First-principles data

| crystal | space group | system | method | remark | result | experiment |
|---|---|---|---|---|---|---|
| Na2PdS2 | Cmc21 | light: 405, lifetime: 1, gap: G0W0, bands: semilocal | G₀W₀@r²SCAN, with r²SCAN's spin-orbit correction | - | calculated band gap in the cell 2.32 eV | - |
| monoclinic Y2MnFeO6 | No. 14 | - | HSEsol | - | volume 10.9 Å³/atom | - |
| rhombohedral La6TaO12(0001) | No. 148 | - | DFT-r2SCAN | - | work function 5.72 eV | - |
| LiFe6Ge4 | R-3m | - | r²SCAN+DMFT at 600 K with a fixed double counting, paramagnetic | - | paramagnet's gap by DMFT 0.0 eV; largest instantaneous local moment along one axis by DMFT 2.14 μB; paramagnet's largest lasting local moment along one axis by DMFT 1.40 μB | - |
| LiSnS2 | R-3m | (10-14) surface | r²SCAN+rVV10 | - | surface energy 0.31 J/m2 | - |
| rhombohedral ordered Ba0.5Sr0.5O | No. 166 | - | DFT-r2SCAN | - | volume 19.1 Å³/atom | - |
| hexagonal Zn2Cr3O8 | No. 186 | - | DFT-HSE06 | - | calculated band gap 1.98 eV | - |
| tetragonal ordered Hg0.2Cd0.8Te | No. 82 | - | r²SCAN+rVV10 | - | shear modulus 14 GPa; Young's modulus 37 GPa | - |
| tetragonal La2SbTe3 | No. 129 | - | r²SCAN+rVV10 | - | density 6.87 g/cm³; energy above competing phases 8 meV/atom; cohesive energy 4.67 eV/atom; states at Fermi level 0.16 per eV per atom | - |
| rock salt MnTe | No. 225 | - | DFT-r2SCAN | - | largest atomic moment 4.41 μB; magnetisation 0.00 T; lead of parallel spins over the best other order -79 meV per magnetic atom | MnTe (NiAs type, P63/mmc): ordered moment = 5 μB (for Mn) |
| tetragonal MgGeAs2 | No. 122 | - | derived from DFT (r²SCAN) | - | band gap of the r2SCAN run from which G0W0 starts 1.21 eV | - |
| orthorhombic ZnSnAsP | No. 24 | - | AMSET (on r²SCAN's bands) | - | mobility of electrons in the cell 5622.5 cm²/(V s); mobility of holes in the cell 343.2 cm²/(V s) | - |
| orthorhombic Ti4BN2 | No. 63 | - | DFT-r2SCAN | - | density 4.98 g/cm³; energy above competing phases 26 meV/atom; cohesive energy 6.37 eV/atom; states at Fermi level 0.36 per eV per atom | - |
| MgBeSi2P4 | I-4 | compare: mixture | DFT-PBEsol | - | volume in PBEsol 18.57 Å³ per atom; formation energy in PBEsol -0.350 eV per atom | - |
| Ca2AlCrO5 | Ima2 | (211) surface | DFT-r2SCAN | - | surface energy 1.65 J/m2 | - |
| cubic CdPo | No. 216 | - | r²SCAN+rVV10 | without spin-orbit coupling | calculated band gap 0.00 eV | - |
| orthorhombic InAsTe(001) | No. 62 | - | r²SCAN+rVV10 | - | surface energy 0.18 J/m2 | - |
| ScFe3Co8Ga4 | R-3m | - | DFT-r2SCAN | - | density 8.46 g/cm³; energy above competing phases 35 meV/atom; cohesive energy 4.45 eV/atom; states at Fermi level 0.42 per eV per atom | - |
| orthorhombic SiNF | No. 31 | - | DFT-HSE06 | - | calculated band gap 6.86 eV | - |
| MoSi2-type OsAl2 | - | - | QSGW | - | calculated band gap 0.46 eV | - |
| rhombohedral ordered ZnSe0.75S0.25 | No. 160 | - | DFT-r2SCAN | - | bulk modulus 68 GPa | - |
| tetragonal Ni5B3 | No. 140 | - | the RPA on the volume (on r²SCAN's orbitals) | - | volume by the RPA 8.71 Å³ per atom | - |
| Ti5Si2C3 | R-3m | (01-12) surface | DFT-r2SCAN | - | surface energy 2.01 J/m2 | - |
| ThSc2 | R-3m | (01-15) surface | DFT-r2SCAN | - | surface energy 1.22 J/m2 | - |